crystal  symmetry  functional  remark  result
1L-PbI2/1L-TiNBr  -  r2SCAN+rVV10 with HSE06 band edges  this method failed a lab check: barrier for holes  E_v(TiNBr) - E_v(PbI2) -0.183 eV
orthorhombic HfPtZn2  Cmcm  r2SCAN meta-GGA  -  V_zz(Pt) -25.2 ×10²¹ V/m²; η_Q(Pt) 0.62
MgZrAuIn  Pmmm  r2SCAN meta-GGA  -  η_Q(Zr) 0.11
NbFePd6  P4/mmm  r2SCAN+SOC  -  magnetocrystalline anisotropy K 0.14 MJ/m³; MAE 0.10 meV per magnetic atom
monoclinic CrSn2F6  C2/c  r2SCAN+SOC  -  m_L(Cr) with the spin axis along [−0.84 0 1] -0.027 Bohr magnetons
trigonal GeO2(10-10) on an ilmenite-type CaSnO3(0001) substrate  -  r2SCAN+rVV10  -  interface separation energy 1.15 J/m²; shortest interatomic distance across the interface 1.82 angstrom; interfacial dipole shift 4.38 eV
Y3Mg3PtAu2  P-62m  r2SCAN meta-GGA  -  η_Q(Y) 0.08
Sc4CoRh2Zn  R-3m  r2SCAN+SOC  -  m_L(Co) with the spin axis along [0.50 1 0.20] 0.048 Bohr magnetons; m_L(Rh) with the spin axis along [0.50 1 0.20] 0.004 Bohr magnetons